| Formula | Space group | Method | DOS within ~0.2 eV of E_F [states/eV per atom] |
|---|---|---|---|
| WMo3N4 | Fmm2 | GGA-PBEsol | 0.549 |